Q: What does PBEsol, harmonic give for Y3InBr3 in Pm-3m, cubic (element: Y)?
A: The DFT-PBEsol per-axis ⟨u²⟩^(1/2) of Y at T = 298 K is 0.101 Å.